First-principles data

rhombohedral Na2PtI6 [R-3], two-dimensional crystal, 1 layer by rev-vdW-DF2 => formation energy from the elements -0.85 eV atom⁻¹
trigonal CsNaLi4Bi2 [P3m1] by PBEsol => formation energy from the elements -0.46 eV atom⁻¹
rhombohedral In5N3P2 [R3m] by r2SCAN => formation energy from the elements -0.03 eV atom⁻¹
orthorhombic Pb2SiO4 [Pnma] by SCAN+rVV10 (remark: doubtful: it includes the strain energy of another functional's geometry) => formation energy from the elements -2.05 eV atom⁻¹; vs experiment: Pb2SiO4 (phase not stated): formation enthalpy = -312.7 kcal/mol (298 K)
rhombohedral Cd5SSe3Te [R3m] by r2SCAN => formation energy from the elements -0.72 eV atom⁻¹
tetragonal Mg2HgZnS4 [I-42m] by WC (remark: doubtful: it includes the strain energy of another functional's geometry) => formation energy from the elements -1.02 eV atom⁻¹
SrCaPdGa [Amm2] by LDA (remark: doubtful: it includes the strain energy of another functional's geometry) => formation energy from the elements -0.55 eV atom⁻¹
tetragonal Mg2ZnCdS3Se [P4/mmm] by WC => formation energy from the elements -0.94 eV atom⁻¹
InBiTe [Pnma] by HSE06 (remark: doubtful: it includes the strain energy of another functional's geometry) => formation energy from the elements -0.31 eV atom⁻¹
BaRhCu2 [R3m] by OFR2 (remark: doubtful: it includes the strain energy of another functional's geometry) => formation energy from the elements -0.09 eV atom⁻¹
orthorhombic CrIr2Ru3 [Amm2] by MACE-MPA-0 (machine-learned potential) => formation energy from the elements -0.06 eV atom⁻¹
tetragonal SmNi4Sn2 [I4/mcm] by r2SCAN => formation energy from the elements -0.35 eV atom⁻¹
Y4Hf3O12 [P-1] by r2SCAN+rVV10 (remark: doubtful: it includes the strain energy of another functional's geometry) => formation energy from the elements -4.02 eV atom⁻¹
monoclinic ZrSnS4 [Cm] by r2SCAN+D3(BJ) => formation energy from the elements -1.17 eV atom⁻¹
tetragonal La5AgIn4 [P4/mmm] by HSE06 (remark: doubtful: it includes the strain energy of another functional's geometry) => formation energy from the elements -0.56 eV atom⁻¹
BaPt4Si4 [I4/m] by r2SCAN => formation energy from the elements -0.88 eV atom⁻¹
tetragonal Ba2IrZnN [P4/mmm] by AM05 (remark: doubtful: it includes the strain energy of another functional's geometry) => formation energy from the elements -0.35 eV atom⁻¹
Nb6Ag3Hg [Amm2] by LDA (remark: doubtful: it includes the strain energy of another functional's geometry) => formation energy from the elements 0.07 eV atom⁻¹
orthorhombic TiTaB3 [Cmcm] by SCAN+rVV10 (remark: doubtful: it includes the strain energy of another functional's geometry) => formation energy from the elements -0.97 eV atom⁻¹
tetragonal La2Os4GaCu3C2 [I4mm] by r2SCAN+SOC (remark: doubtful: it includes the strain energy of another functional's geometry) => formation energy from the elements -0.13 eV atom⁻¹
rhombohedral Au2In2SnBi [R3m] by PBEsol => formation energy from the elements -0.16 eV atom⁻¹
monoclinic Sc4FeGa [C2/c] by PBEsol => formation energy from the elements -0.31 eV atom⁻¹
K2SnBr4 [C2/m] by HSE06 => formation energy from the elements -1.45 eV atom⁻¹
tetragonal Fe2NiAs [I-4] by PBEsol => formation energy from the elements -0.12 eV atom⁻¹
monoclinic NbVSb4 [Cm] by MACE-MPA-0 (machine-learned potential) => formation energy from the elements -0.16 eV atom⁻¹
Li2AgAsS4 [I-42m] by HSE06 => formation energy from the elements -0.68 eV atom⁻¹
NbWSi2C4 [P3m1] by vdW-DF2 (remark: doubtful: it includes the strain energy of another functional's geometry) => formation energy from the elements 0.06 eV atom⁻¹
Sb2STe2 [Pm] by r2SCAN+D3(BJ) => formation energy from the elements -0.18 eV atom⁻¹
monoclinic AgCuIn2Se2Te2 [C2] by optPBE-vdW (remark: doubtful: it includes the strain energy of another functional's geometry) => formation energy from the elements -0.31 eV atom⁻¹
hexagonal Zr2TiN3 [P-62c] by MS0 => formation energy from the elements -1.45 eV atom⁻¹
orthorhombic HfTiNi [Pnma] by r2SCAN+rVV10 => formation energy from the elements -0.34 eV atom⁻¹
hexagonal Nb4InC2Bi [P-6m2] by BEEF-vdW (remark: doubtful: it includes the strain energy of another functional's geometry) => formation energy from the elements -0.31 eV atom⁻¹